Simulation summary

| Compound | Symmetry | Case | Functional | Remark | Principal ¹¹⁵In hyperfine coupling constant of smallest magnitude [MHz] | ¹¹⁵In A-tensor principal component (middle in magnitude) [MHz] | ¹¹⁵In HFC tensor principal value of greatest magnitude [MHz] |
|---|---|---|---|---|---|---|---|
| InGaZnO4 | P2/m | Pt on Ga's site, Ga and Zn ordered in rows, charge 0, spin 1/2, about Cs symmetry, nucleus: In with 6 O at 2.14 to 2.23 Å, 3.64 Å from the atom with the most spin, mean of 2 alike | HSE | the isotropic part lacks core polarization | -3.03 | -3.77 | -3.91 |
| cubic In<sub>2</sub>O<sub>3</sub> | - | complex of N at the O position and Ge at the In position, charge +1, spin 1/2, on the In site with 6 O at a mean 2.18 Å, about C1 symmetry, nucleus: In with 6 O at 2.12 to 2.29 Å, 4.06 Å from the atom with the most spin | HSE | this charge is never the stable one; the isotropic part lacks core polarization | -11.4 | -11.9 | -12.0 |
| cubic InP | F-43m, no. 216 | O at the P position, charge 0, spin 1/2, about Td symmetry, nucleus: In with 4 P at 2.56 to 2.58 Å, 6.38 Å from the atom with the most spin, mean of 12 alike | HSE | the isotropic part lacks core polarization | 77.9 | 78.7 | 87.1 |